Calculated properties

With SCAN, we obtain for a La-on-Ba substitution (La_Ba) in Ba₂NbO₆Ti (space group P4/mmm) (La doping level: 25%) a density of electronic states g(E) within roughly 0.4 eV on either side of the Fermi level of 0.275 states/eV per atom.